First-principles data

At the r²SCAN-D4//ωB97X-D3(BJ) level, gaseous CH (name: methylidyne) shows an adiabatic ionization energy of 10.95 eV.

At the RPBE ΔSCF on r²SCAN+rVV10 geometries level, a surface N atom (bonded to 5 Ti, and to Si of the adsorbate; level with the adsorbate-free surface's top heavy atom; one of 2 alike) beside reacted trisilylamine (rearranged) on bare, unpassivated (100) TiN (adsorption density 0.86 nm⁻²) (remark: its lab check passed, but had no case like this; other products may be lower) shows a core-level N 1s binding energy (from the Fermi level, calibrated to one measured line) of 397.10 eV and a core-level N 1s binding-energy shift (relative to the substrate's own line) of -0.12 eV.